Calculated properties

Calculations on a Cr_i center in cubic aluminum phosphide with DFT (r2SCAN) yield a net atomic charge of Cr from Bader analysis, defect charge state +2 of 0.90 e and a net atomic charge of Cr from Bader analysis, defect charge state +1 of 0.75 e.